ZrIr6Al (P4/mmm) | MACE-MPA-0 (machine-learned potential) | elastic modulus C44 169.5 GPa | Poisson's ratio (Voigt–Reuss–Hill average) 0.298 | longitudinal wave speed cL in a polycrystal 5.094 km/s | polycrystalline transverse sound velocity 2.730 km/s | Debye temperature derived from elastic moduli 366.8 K
BaCaPCl (R3m) | PET-MAD-S 1.6 (machine-learned potential) | elastic modulus C44 16.16 GPa | Poisson's ratio (Voigt–Reuss–Hill average) 0.281 | longitudinal wave speed cL in a polycrystal 4.083 km/s | polycrystalline transverse sound velocity 2.255 km/s | Debye temperature derived from elastic moduli 239.8 K
cubic Ti-Ag-Al compound TiAg₂Al (Fm3̄m) | hybrid DFT (HSE06) | elastic modulus C44 78.09 GPa | Poisson's ratio (Voigt–Reuss–Hill average) 0.379
rhombohedral Mn-Pd-Al compound MnPd₂Al₄ (R3̄m) | SevenNet-0 (machine-learned potential) | elastic modulus C44 31.78 GPa | Poisson's ratio (Voigt–Reuss–Hill average) 0.354 | longitudinal wave speed cL in a polycrystal 5.364 km/s | polycrystalline transverse sound velocity 2.548 km/s | Debye temperature derived from elastic moduli 343.2 K
Sc5Rh4Cu (P4/mmm) | SevenNet-0 (machine-learned potential) | elastic modulus C44 23.25 GPa | Poisson's ratio (Voigt–Reuss–Hill average) 0.427 | longitudinal wave speed cL in a polycrystal 4.942 km/s | polycrystalline transverse sound velocity 1.759 km/s | Debye temperature derived from elastic moduli 231.1 K
tetragonal HgBeGe₂As₄ (I4̄2m) | PET-MAD-S 1.6 (machine-learned potential) | elastic modulus C44 48.95 GPa | Poisson's ratio (Voigt–Reuss–Hill average) 0.262 | longitudinal wave speed cL in a polycrystal 4.386 km/s | polycrystalline transverse sound velocity 2.491 km/s | Debye temperature derived from elastic moduli 292.1 K
Mn2FeCoNi2 (P3m1) | PET-OMat-S (machine-learned potential) | elastic modulus C44 48.38 GPa | Poisson's ratio (Voigt–Reuss–Hill average) 0.330 | longitudinal wave speed cL in a polycrystal 5.090 km/s | polycrystalline transverse sound velocity 2.562 km/s | Debye temperature derived from elastic moduli 376.5 K
tetragonal Au₂InGaTe₄ (gold indium gallium telluride) (I4̄2m), using the Ag₂InGaTe₄ cell parameters | DFT (PBEsol) | elastic modulus C44 24.42 GPa | Poisson's ratio (Voigt–Reuss–Hill average) 0.349 | longitudinal wave speed cL in a polycrystal 3.161 km/s | polycrystalline transverse sound velocity 1.521 km/s | Debye temperature derived from elastic moduli 161.4 K